1. O dangling bond (backed by one Si) with added H near the interface of SiO2 on Si(001), 4.0 Å into the amorphous SiO2 from interface 1: r²SCAN (remark: one site in one model; shallow levels aren't counted; a lower structure may be missing) stable charge across the gap of Si 0.00 e